DFT results

* MgZn2CdO4 (Pmmm): r²SCAN (remark: doubtful: it includes the strain energy of another functional's geometry) energy relative to the composition-weighted average of MgCd3O4 and MgZn3O4 in their Pmmm forms 37.10 meV/atom
* Pb2SnS3 (Pmmn), (100) surface plane, 12.4 Å slab: PBEsol theoretical bandgap 0.69 eV
* Pt3Ag7 (Pmm2), (110) surface plane, 9.2 Å slab: HSE06 (remark: doubtful) density of electronic states g(E) within roughly 0.2 eV on either side of the Fermi level 0.283 states/eV per atom
* Cs2Hg3Sn2S8 (P-1): r2SCAN+D3(BJ)-ATM mean atomic volume 29.5 Å^3/atom
* Ba3CaTe4 (P2/c), neutral Ba vacancy (site 2 of 3), 32-atom cell: HSE06 (remark: doubtful) net magnetic moment of the simulation cell (spin only) 0.500 μ_B, largest local magnetic moment (spin contribution) 0.168 μ_B
* MgCoAs (Pnma): LDA (remark: doubtful: it includes the strain energy of another functional's geometry) heat of formation -0.43 eV/atom
* V8Rh (I4/mmm), Fe substitutional on vanadium (next to 8 V), 1 of 24 replaced: r2SCAN+rVV10 density of electronic states g(E) within roughly 0.4 eV on either side of the Fermi level 0.974 states/eV per atom
* BaSr4Ca (P4/mmm), (110) surface plane, 10.0 Å slab: PBEsol (remark: doubtful: the cells may differ in a second way, such as a distortion that only some of them made, so their differences needn't come from the stated change) specific surface energy 0.41 J/m²